Simulation summary

At the rev-vdW-DF2//r2SCAN+rVV10 level, the reaction O-[C3H9Si]* + Ru(acac)3 → O-Ru(acac)2* + [C3H9Si]acac (Ru(acac)3 = tris(acetylacetonato)ruthenium) at a full inhibitor layer of (dimethylamino)trimethylsilane (bound by SiMe3(NMe2) + H* → SiC3H9* + C2H7N; 0.7 per nm²) on methyl-functionalized amorphous SiO$_2$ (model of SiOCH) with 2.8 Si-CH$_3$/nm² and 1.4 OH/nm² (surface cell area 1.45 nm²) (remark: not checked against measurements; one patch of a glass that a learned potential made; the slab may have a lower form) shows a ΔE$_{rxn}$ (separated reactants → adsorbed products) of 1.15 eV and a ΔE$_r$ for non-interacting reactants going to non-interacting products of 1.98 eV.
According to r2SCAN with HSE06 band edges, a N interstitial defect (N$_{\mathrm{i}}$) in rutile SnO$_2$ (remark: a lower state may be missing; a further charge may be stable) has a most positive stable charge state of 3 e and a lowest stable charge state q of 0.00 e.
According to one-shot HSE06 on r2SCAN+rVV10 orbitals and geometries, a free-standing (110) slab of tetragonal (P42/nmc) Hf$_{0.5}$Zr$_{0.5}$O$_2$ with 6 cation layers (cations ordered in alternating Hf and Zr planes, 1 NH$_3$ added to each face of the 26 Å² surface cell, Miller indices for a 3.6 × 3.6 × 5.2 Å cell) (remark: not checked against measurements) has a parent-crystal ΔE vs. bulk monoclinic (P21/c) of 125.9 meV per cation.
According to r2SCAN, Si$_3$Ge:In (P-4m2, [In] = 3.8×10²⁰ cm⁻³, 1.04% of Si sites) (ordered alloy, periodic array of neutral dopants, site beside 2 Si and 2 Ge, at the undoped r2SCAN lattice, site symmetry mm2, no spin-orbit coupling) (remark: the same calculation in HSE06 missed its lab check; another form is close in energy, and other methods may prefer it) has a c-axis optical effective mass of the pure host with the Fermi level rigidly shifted to give the same hole density of 0.322 m_0 and a conductivity effective mass perpendicular to c for the undoped host with rigid bands at the same hole concentration of 0.325 m_0.
According to scalar-relativistic CCSD(T), a single gas-phase pair of neutral Kr and Mo atoms (lowest-lying state found, measured from the free-atom dissociation limit) (remark: not checked against measurements; less sure, as one determinant describes the pair poorly) has an interaction potential at an internuclear distance of 2 Å of 4.285 eV.
According to r2SCAN+SOC, SrNi4Sn2 in I4/mcm (r2SCAN structure) has a ballistic conductance per unit area across the (001) plane of 0.570 ×10¹⁵ S/m², a ballistic conductance per unit area across the (100) plane of 0.399 ×10¹⁵ S/m², a ballistic conductance per unit area across the (110) plane of 0.396 ×10¹⁵ S/m², a ballistic conductance per unit area across the (101) plane of 0.538 ×10¹⁵ S/m² and a ballistic conductance per unit area across the (111) plane of 0.497 ×10¹⁵ S/m².
At the r2SCAN level, a Pt interstitial defect (Pt$_{\mathrm{i}}$) in α-Si$_3$N$_4$ shows a QTAIM charge of the Pt atom with the defect in the +2 charge state of 0.53 e, a QTAIM charge of the Pt atom with the defect in the +1 charge state of 0.26 e, a QTAIM charge of the Pt atom with the defect in the 0 charge state of -0.16 e, a QTAIM charge of the Pt atom with the defect in the -1 charge state of -0.68 e, a QTAIM charge of the Pt atom with the defect in the -2 charge state of -1.32 e and a QTAIM charge of the Pt atom with the defect in the -4 charge state of -1.58 e.
At the transition-state theory on r2SCAN+rVV10 level, the reaction 2 N (adatoms) → N2(g) (desorption of a group V dimer) at two adatoms in neighbouring hollows (bare N and bare N) on clean InN(0001) with N adatoms (not counting the cost of moving one adatom there from the 2×2 pattern, 1.30 nm² cell) (remark: not checked against measurements; a spin crossing wasn't calculated) shows a log10 of the rate constant in s⁻¹ at 400 °C of -0.6, a log10 of the rate constant in s⁻¹ at 550 °C of 2.1 and a log10 of the rate constant in s⁻¹ at 700 °C of 3.9.
According to r2SCAN+rVV10 with PBEsol's Born charges and ε∞, the perovskite modification of LaYbO$_3$ (Pnma symmetry, zero-stress reference cell, pseudo-cubic basis c ≥ b ≥ a, single domain, fixed-cell response at 0 K) has a lowest principal static dielectric constant of 26.2, an intermediate principal static dielectric constant of 29.5 and a largest principal static dielectric constant of 34.7.
At the r2SCAN level, an In atom (bonded to 6 O; to 5 O without the defect; 3.29 Å from the defect) at interstitial H (charge -1; as a hydroxyl; nearest metals In at 2.6 Å, In at 2.7 Å, In at 2.7 Å, In at 2.8 Å and In at 2.9 Å) in In$_2$O$_3$ in the amorphous phase (remark: not checked against measurements; a learned potential made the glass; it may ionize in a larger cell; metals trap two of the electrons, and in HSE06 such forms are almost never as stable as charge +1; without the cell's charged background, about 0.2 eV higher per unit of positive charge; with the core hole its sign may differ) shows an initial-state In 1s core-level binding energy shift relative to the In average in the defect-free film of -0.16 eV and an initial-state In 1s core-level binding energy shift relative to the same atom in the defect-free structure of -0.21 eV.
At the rev-vdW-DF2//r2SCAN+rVV10 level, initially clean Si(100)-p(2×2) with buckled dimers after adsorption of 1.7 F atoms per nm² (1.18 nm² supercell) (remark: r2SCAN+rVV10 missed its lab check on level shifts) shows a ΔE$_{vac}$ vs. the unmodified surface (referenced to the potential deep in the slab) of 0.31 eV.
At the DD-r2SCAN level, N on O's site next to Sn on In's site in InGaZnO4 in P2/m (with its cations ordered, in its lowest form at each charge) (remark: the pair may not be bound; the supercell may bias an open shell's anisotropy; not checked against measurements) shows a strain derivative of the defect formation energy, dE_f/dε, for biaxial tension in the (001) plane, q = +1, E$_F$ at the VBM of 99 meV/% and a first derivative of the defect formation energy with respect to tensile strain, [100] uniaxial stress, q = +1, Fermi level pinned at the top of the valence band of 13 meV/%.
According to r2SCAN+rVV10//rev-vdW-DF2, MoO$_2$Br$_2$* → MoOBr$_2$* + O* on Mo(110) precovered with 6.2 O/nm² (supercell area of 1.12 nm²) (remark: the same calculation in rev-vdW-DF2 missed its lab check on clean surfaces' barriers; the layer rearranges into a higher form than its reference, and a lower one may exist) has a transition-state energy relative to the gas-phase reactant of -4.21 eV and a change in apparent activation energy relative to the clean surface, both measured from the gas phase of 1.50 eV.
According to HSE06 + Boltzmann transport with a constant mean free path, ScPtGa in Pnma, #62 (geometry optimized at the r²SCAN level, axis convention b < a < c) (remark: the same calculation in r2SCAN missed its lab check; a component's sign depends on the scattering that is assumed; so anisotropic that a polycrystal's value can lie far from the mean) has an ordinary low-field Hall coefficient R$_H$ for B ∥ a at 295 K (negative for electrons) of 3.25 ×10⁻¹⁰ m³/C, a low-field Hall coefficient R$_0$ for H ∥ b at T = 295 K of -0.069 ×10⁻¹⁰ m³/C, an initial slope dρ_H/dB of the ordinary Hall resistivity at 295 K for B ∥ c (negative if electron-like) of -0.350 ×10⁻¹⁰ m³/C and a 295 K ordinary Hall coeff. (low field, avg. over directions, − for electrons, + for holes) of 0.943 ×10⁻¹⁰ m³/C.
According to PBE0-D3(BJ), the gas-phase reaction [Zr(iPr)4]2 → 2 Zr(iPr)4 (remark: not checked against measurements; the dimer is a loose pair) has a 298 K dissociation enthalpy of 32.9 kJ/mol and a reaction entropy at 298 K and 1 bar of 209 J/(mol K).
According to PBEsol on r2SCAN geometries, substitutional Rh on the W site in amorphous W$_2$N (arithmetic mean over sites) (remark: not checked against measurements; a learned potential made the glass) has an energy of substitution with Rh and W chemical potentials taken from the bulk elements of -0.34 eV.